With r2SCAN+rVV10 with HSE06 band edges, we obtain for CuTe(001)/trigonal La2O3(0001) (remark: this method failed a lab check: a barrier's change between two metals on one substrate) an n-type SBH of 3.83 eV and a p-type SBH of 1.44 eV.
With r2SCAN with HSE06 band edges, we obtain for Pt2Si on top of Ga2AsP(001) (remark: this method failed a lab check: a barrier's change between two contacts on one III–V crystal; this method failed a lab check: a barrier's change between two nitrides or other such compounds on Si or Ge) an n-type SBH of 1.40 eV and a p-type SBH of 0.406 eV.
With r2SCAN+rVV10 with HSE06 band edges, we obtain for Zr(10-10)/HfO2(010) (Pbca), fit 2 (remark: this method failed a lab check: a barrier's change between two metals on one substrate) an n-type SBH of 0.888 eV and a p-type SBH of 5.12 eV.
With r2SCAN+rVV10 with HSE06 band edges, we obtain for P4/mmm MnIr(112) on F-43m CdTe(110) (remark: this method failed a lab check: a barrier's change between two metals on one substrate) an n-type SBH of 0.0681 eV and a p-type SBH of 1.22 eV.
Calculations on Ru(0001) on Li2O(111) (antifluorite structure) with r2SCAN+rVV10 with HSE06 band edges yield an n-type SBH of 5.11 eV.
With r2SCAN+rVV10 with HSE06 band edges, we obtain for ThP(100)/RbLuO2(0001) (remark: this method failed a lab check: a barrier's change between two metals on one substrate) an n-type SBH of 4.41 eV and a p-type SBH of 0.755 eV.
With r2SCAN with HSE06 band edges, we obtain for TaC on InGaP2(001) (remark: this method failed a lab check: a barrier's change between two contacts on one III–V crystal; this method failed a lab check: a barrier's change between two nitrides or other such compounds on Si or Ge) an n-type SBH of 0.691 eV and a p-type SBH of 1.04 eV.
Calculations on RuAl(110) on YOF(0001) with r2SCAN+rVV10 with HSE06 band edges yield an n-type SBH of 3.07 eV.
With r2SCAN+rVV10 with HSE06 band edges, we obtain for Ta2C(01-11)/MgO(100) (remark: this method failed a lab check: a barrier's change between two metals on one substrate) an n-type SBH of 3.02 eV and a p-type SBH of 3.67 eV.
Calculations on YB2(11-20)/ZnSnP2(110) with r2SCAN+rVV10 with HSE06 band edges (remark: this method failed a lab check: a barrier's change between two metals on one substrate) yield an n-type SBH of 0.728 eV and a p-type SBH of 0.989 eV.
With r2SCAN+rVV10 with HSE06 band edges, we obtain for Ag(111)/Ba5Sb4(201), fit 2 (remark: this method failed a lab check: a barrier's change between two metals on one substrate) an n-type SBH of 0.206 eV and a p-type SBH of 0.508 eV.
Calculations on single-layer SnO supported on Ru(0001) with r2SCAN+rVV10 with HSE06 band edges (remark: this method failed a lab check: a barrier's change between two contacts, against spectra) yield an n-type SBH of 1.70 eV and a p-type SBH of 2.29 eV.